Simulation summary

* gas-phase reaction SiMe2Cl2 + HF → SiMe2FCl + HCl: CCSD(T)//PBE0-D3(BJ) (remark: not checked against measurements; the barrier from the reactants' complex may be much higher) one-step enthalpic barrier at 298 K, measured from the isolated reactants 118.1 kJ mol⁻¹
* the gas-phase reaction WO2Cl2 + SiH4 → WO2HCl + SiH3Cl: r2SCAN-D4//PBE0-D3(BJ) (remark: not checked against measurements) one-step enthalpic barrier at 298 K, measured from the isolated reactants 102.3 kJ mol⁻¹
* gas-phase reaction Sc(MeCp)3 → Sc(cyclo[C(CH2)CHCHCHCH])(MeCp) + MeCpH, MeCpH: 1-methylcyclopentadiene: PBE0-D3(BJ) (remark: the same calculation in ωB97M-V missed its lab check on main-group barriers; the saddle lies below the separated products; a bond opens before this saddle, over an unknown barrier) single-step activation enthalpy at 298 K 159.7 kJ mol⁻¹, one-step entropy of activation (298 K, 1 bar) -28 J/(mol K)
* gas-phase reaction ZrCp2(NMe2)2 → ZrCp2H(NMe2) + MeN=CH2: r2SCAN-D4//PBE0-D3(BJ) (remark: not checked against measurements) single-step enthalpy barrier at 298 K 195.1 kJ mol⁻¹
* gas-phase reaction Hf(CH3)2Cp2 + cyclo[NHSiH2NHSiH2] → Hf(cyclo[NSiH2NHSiH2])(CH3)2Cp + CpH, second reactant: a molecular model of a silazane ring of two Si; surface modeled: silicon nitride: PBE0-D3(BJ)//ωB97X-D3(BJ) (remark: not checked against measurements; a structure keeps a stray imaginary mode) activation enthalpy ΔH‡ at 298 K for the singlet pathway from isolated reactants 109.2 kJ mol⁻¹
* the gas-phase oxidative addition MoHCp(CO)2 + NH3 → MoH2(NH2)Cp(CO)2: ωB97M-V//ωB97X-D3(BJ) (remark: this method missed its lab check on activation energies) activation enthalpy ΔH‡ at 298 K for the singlet pathway from isolated reactants 26.9 kJ mol⁻¹
* gas-phase reaction AuMe3(PMe3) + H2O → AuMe2(OH)(PMe3) + CH4: CCSD(T)//PBE0-D3(BJ) (remark: not checked against measurements; the barrier from the reactants' complex may be much higher) one-step enthalpic barrier at 298 K, measured from the isolated reactants 139.5 kJ mol⁻¹
* gas-phase formation of MoO$_{2}$(SiHCl$_{2}$)F and HF from MoO$_{2}$F$_{2}$ and SiH$_{2}$Cl$_{2}$ by silylation: ωB97M-V//ωB97X-D3(BJ) (remark: not checked against measurements) activation enthalpy ΔH‡ at 298 K for the singlet pathway from isolated reactants 178.7 kJ mol⁻¹
* the gas-phase reaction BH2N(CH3)2 → BN(CH3)2 + H2: RPBE//PBE0-D3(BJ) (remark: the same calculation in ωB97M-V missed its lab check on main-group barriers) single-step activation enthalpy at 298 K 352.5 kJ mol⁻¹
* the gas-phase reaction Al(NEt2)3 + H2O → Al(NEt2)2(OH) + HNEt2: ωB97M(2)//PBE0-D3(BJ) (remark: not checked against measurements; the saddle lies below the separated products; the reactants first form a complex; the barrier from the reactants' complex may be much higher) one-step enthalpic barrier at 298 K, measured from the isolated reactants -54.8 kJ mol⁻¹
* gas-phase reaction Sn(tBu)(NMe2)3 + H2O → Sn(NMe2)3(OH) + isobutane: ωB97M-V//PBE0-D3(BJ) (remark: not checked against measurements; the barrier from the reactants' complex may be much higher) one-step enthalpic barrier at 298 K, measured from the isolated reactants 152.0 kJ mol⁻¹, one-step Gibbs free energy barrier at 298 K and 1 bar relative to the separated reactants 200 kJ mol⁻¹, one-step Gibbs free energy barrier at 500 K and 1 bar relative to the separated reactants 232 kJ mol⁻¹, one-step Gibbs free energy barrier at 700 K and 1 bar relative to the separated reactants 263 kJ mol⁻¹
* the gas-phase protolysis SiHCl3 + (CH3)2NNH2 → SiHCl2NHN(CH3)2 + HCl: PBE0-D3(BJ)//ωB97X-D3(BJ) (remark: the same calculation in ωB97M-V missed its lab check on activation energies) activation enthalpy ΔH‡ at 298 K for the singlet pathway from isolated reactants 39.0 kJ mol⁻¹
* gas-phase formation of Si$_{2}$H$_{6}$ and HCl from SiH$_{3}$Cl and SiH$_{4}$ by silylation: CCSD(T)//ωB97X-D3(BJ) (remark: not checked against measurements) activation enthalpy ΔH‡ at 298 K for the singlet pathway from isolated reactants 250.5 kJ mol⁻¹
* gas-phase oxidative addition MoCp2 + H2 → MoH2Cp2: PW6B95-D3(BJ)//ωB97X-D3(BJ) (remark: the same calculation in ωB97M-V missed its lab check on activation energies) H(TS) − H(separated reactants) at 298 K on the triplet (S = 1) surface 80.4 kJ mol⁻¹
* the gas-phase reaction SnMe3(OtBu) → SnMe3(OH) + Me2C=CH2: CCSD(T)//PBE0-D3(BJ) (remark: not checked against measurements) single-step enthalpy barrier at 298 K 252.3 kJ mol⁻¹
* gas-phase reaction HfMe4 + NH3 → HfMe3(NH2) + CH4: PBE0-D3(BJ) (remark: not checked against measurements; the barrier from the reactants' complex may be much higher) one-step enthalpic barrier at 298 K, measured from the isolated reactants 26.7 kJ mol⁻¹, entropy of activation at 298 K and 1 bar (elementary step, from separated reactants) -143 J/(mol K)
* gas-phase reaction SnCl$_{4}$ + CH$_{3}$OH → Sn(CH$_{3}$O)Cl$_{3}$ + HCl: CCSD(T)//ωB97X-D3(BJ) (remark: the same calculation in ωB97M-V missed its lab check on activation energies; its basis overbinds saddles with such heavy atoms, so the barrier is probably too low) activation enthalpy ΔH‡ at 298 K for the singlet pathway from isolated reactants 45.6 kJ mol⁻¹
* gas-phase conversion of Ir(acac)(cod) to IrH(SiH$_{3}$)(acac)(cod) via oxidative addition of SiH$_{4}$, acac: acetylacetonate, cod: 1,5-cyclooctadiene: PBE0-D3(BJ)//ωB97X-D3(BJ) (remark: the same calculation in ωB97M-V missed its lab check on activation energies) activation enthalpy ΔH‡ at 298 K for the singlet pathway from isolated reactants 19.7 kJ mol⁻¹
* gas-phase reaction GeMe3(NHEt) → GeHMe3 + HN=CHMe: PBE0-D3(BJ) (remark: not checked against measurements) single-step enthalpy barrier at 298 K 293.0 kJ mol⁻¹, activation entropy ΔS‡ at T = 298 K and p = 1 bar for a single step -16 J/(mol K)
* gas-phase reaction CH3NCHC(CH2)OH → CH2CCHNCH2 + H2O: optB88-vdW//PBE0-D3(BJ) (remark: the same calculation in ωB97M-V missed its lab check on main-group barriers) single-step activation enthalpy at 298 K 309.8 kJ mol⁻¹
* gas-phase reaction GaCp + H2O → Ga(OH) + CpH: ωB97M(2)//PBE0-D3(BJ) (remark: not checked against measurements; the barrier from the reactants' complex may be much higher) one-step enthalpic barrier at 298 K, measured from the isolated reactants 79.7 kJ mol⁻¹
* gas-phase reaction La(OEt)3 → La(OH)(OEt)2 + C2H4: ωB97M-V//PBE0-D3(BJ) (remark: not checked against measurements) single-step enthalpy barrier at 298 K 273.4 kJ mol⁻¹, G$_{TS}$ − G$_{reactants}$ at 298 K and 1 bar, single step 271 kJ mol⁻¹, G$_{TS}$ − G$_{reactants}$ at 500 K and 1 bar, single step 270 kJ mol⁻¹, G$_{TS}$ − G$_{reactants}$ at 700 K and 1 bar, single step 268 kJ mol⁻¹
* the gas-phase reaction GaCp3 + H2O → GaCp2(OH) + CpH: ωB97M-V//PBE0-D3(BJ) (remark: not checked against measurements; the barrier from the reactants' complex may be much higher) one-step enthalpic barrier at 298 K, measured from the isolated reactants 9.4 kJ mol⁻¹, one-step Gibbs free energy barrier at 298 K and 1 bar relative to the separated reactants 58 kJ mol⁻¹, one-step Gibbs free energy barrier at 500 K and 1 bar relative to the separated reactants 92 kJ mol⁻¹, one-step Gibbs free energy barrier at 700 K and 1 bar relative to the separated reactants 124 kJ mol⁻¹
* gas-phase reaction Zr(NEt2)(OMe)3 → Zr(NHEt)(OMe)3 + C2H4: r2SCAN-D4//PBE0-D3(BJ) (remark: not checked against measurements) single-step enthalpy barrier at 298 K 263.7 kJ mol⁻¹
* gas-phase reaction Sb(OiPr)3 + H2O → Sb(OH)(OiPr)2 + iPrOH: ωB97M-V//PBE0-D3(BJ) (remark: not checked against measurements; the barrier from the reactants' complex may be much higher) one-step enthalpic barrier at 298 K, measured from the isolated reactants 32.7 kJ mol⁻¹, one-step Gibbs free energy barrier at 298 K and 1 bar relative to the separated reactants 82 kJ mol⁻¹, one-step Gibbs free energy barrier at 500 K and 1 bar relative to the separated reactants 115 kJ mol⁻¹, one-step Gibbs free energy barrier at 700 K and 1 bar relative to the separated reactants 148 kJ mol⁻¹
* abstraction reaction ScBr$_{3}$ + SiH$_{3}$ → ScBr$_{2}$ + SiH$_{3}$Br in the gas phase: r2SCAN-D4//ωB97X-D3(BJ) (remark: the same calculation in ωB97M-V missed its lab check on activation energies; the saddle lies below the separated products) enthalpy of activation at 298 K (doublet pathway, from separated reactants) -32.8 kJ mol⁻¹
* gas-phase reaction As(OiPr)3 → As(OH)(OiPr)2 + propene: ωB97M-V//PBE0-D3(BJ) (remark: not checked against measurements) single-step enthalpy barrier at 298 K 241.0 kJ mol⁻¹, G$_{TS}$ − G$_{reactants}$ at 298 K and 1 bar, single step 239 kJ mol⁻¹, G$_{TS}$ − G$_{reactants}$ at 500 K and 1 bar, single step 237 kJ mol⁻¹, G$_{TS}$ − G$_{reactants}$ at 700 K and 1 bar, single step 235 kJ mol⁻¹
* the gas-phase ligand exchange SiHCl3 + AlI3 → SiCl3I + AlHI2: PBE0-D3(BJ)//ωB97X-D3(BJ) (remark: not checked against measurements) activation enthalpy ΔH‡ at 298 K for the singlet pathway from isolated reactants 74.3 kJ mol⁻¹
* bimolecular gas-phase exchange MoF$_{6}$ + SiH$_{2}$Cl$_{2}$ → MoHF$_{5}$ + SiHCl$_{2}$F: PBE0-D3(BJ)//ωB97X-D3(BJ) (remark: not checked against measurements) activation enthalpy ΔH‡ at 298 K for the singlet pathway from isolated reactants 79.5 kJ mol⁻¹
* gas-phase reaction Si(OtBu)4 + HF → SiF(OtBu)3 + tBuOH: ωB97M(2)//PBE0-D3(BJ) (remark: not checked against measurements; the barrier from the reactants' complex may be much higher) one-step enthalpic barrier at 298 K, measured from the isolated reactants 80.5 kJ mol⁻¹
* gas-phase reaction NiF2 + SiH4 → NiHF + SiH3F: ωB97M-V//PBE0-D3(BJ) (remark: not checked against measurements; oxidative addition wasn't searched) one-step enthalpic barrier at 298 K, measured from the isolated reactants 0.6 kJ mol⁻¹, one-step Gibbs free energy barrier at 298 K and 1 bar relative to the separated reactants 35 kJ mol⁻¹, one-step Gibbs free energy barrier at 500 K and 1 bar relative to the separated reactants 59 kJ mol⁻¹, one-step Gibbs free energy barrier at 700 K and 1 bar relative to the separated reactants 83 kJ mol⁻¹
* gas-phase reaction SiH2(NEt2)2 → SiH3(NEt2) + EtN=CHMe: PBE0-D3(BJ) (remark: not checked against measurements) single-step enthalpy barrier at 298 K 287.8 kJ mol⁻¹, activation entropy ΔS‡ at T = 298 K and p = 1 bar for a single step -10 J/(mol K)